Formula, Case, Method, La partial atomic charge (Hirshfeld) [e], Least positive Hirshfeld charge at a single Cl center [e], Most positive Cl net atomic charge by Hirshfeld partitioning [e], Hirshfeld (stockholder) charge of the sulphanyl (SH) ligand [e], Hirshfeld ρs(La), min. Hirshfeld spin on one Cl atom
gaseous LaCl2(SH)⁺, "doublet, cation of: dichloro(sulfanyl)lanthanum", ωB97X-D3(BJ), 1.15, -0.21, -0.16, 0.22, 0.01, 0.00